{"formula": "Rb2GeS3", "sg": "C2/m", "xc": "r2SCAN+rVV10 and r2SCAN", "wavenumber of the most intense infrared band [1/cm]": 438, "IIR of the strongest band [km/mol]": 311, "sum of IR intensities [km/mol]": 1194, "highest infrared-active longitudinal optical mode frequency [1/cm]": 466}